hexagonal SnNi₂Sc (P6₃/mmc) | r²SCAN | modulus of rigidity 57.3 GPa | Young's modulus 151 GPa | Poisson ratio 0.32 | ρ 7.56 g/cm3 | bulk modulus B 137 GPa | AU 0.66
Sr4PtAsO (I4mm) | r2SCAN+rVV10 | CIELAB lightness 61 | a* (CIELAB colour) 9 | CIELAB b* -9 | CIELAB chroma 13